DFT results

HSE gives the point defect Hg_Sn in cassiterite (SnO2) (charge +1, spin 1/2, about C2h symmetry, nucleus: Sn with 6 O at 2.05 to 2.11 Å, 3.65 Å from the atom with the most spin, mean of 4 alike) (remark: the isotropic part lacks core polarization) a tin-119 hyperfine tensor eigenvalue with the smallest absolute value of 14.9 MHz, an intermediate-magnitude principal value of the ¹¹⁹Sn hyperfine tensor of 17.1 MHz and an A(¹¹⁹Sn) principal value (largest in magnitude) of 17.3 MHz.